Formula; Space group; Method; Result
La3CuAg; Cmcm; r²SCAN; "mean Bader effective charge Q_B of La 0.91 e; mean Bader effective charge Q_B of Cu -1.30 e; mean Bader effective charge Q_B of Ag -1.42 e"
CsYMgCl6; P312; HSE06; calculated bandgap 6.7 eV
BaCo2Al5; Immm; r²SCAN; "average Bader volume of Ba 26.3 Å³; average Bader volume of Co 31.1 Å³; average Bader volume of Al 12.3 Å³"
YPd2F11; I4/mcm; r²SCAN; "closest Pd–F contact distance 1.83 Å; closest Y–F contact distance 2.28 Å"